{"formula": "NiAl", "sg": "Pm-3m", "case": "P trapped at a vacancy of Al", "xc": "r²SCAN+rVV10 on rescaled r²SCAN geometries", "remark": "not checked against measurements; the lone vacancy reconstructs, with one Ni atom moved from its own site to a site of Al", "log10 of the vacancy concentration per host atom required to trap 50% of the P at 100 °C": -73.8, "log10 of the vacancy concentration per host atom required to trap 50% of the P at 400 °C": -40.3, "log10 of the vacancy concentration per host atom required to trap 50% of the P at 800 °C": -24.8}